Computed values

| formula | space group | system | method | result |
|---|---|---|---|---|
| Mg2ZrIn5 | C222, orthorhombic | - | MACE-MPA-0 (machine-learned potential) | formation energy -0.09 eV/atom |
| ScAlN2 | R3m | at 3 GPa | DFT (PBEsol) | volume 12.1 Å³/atom |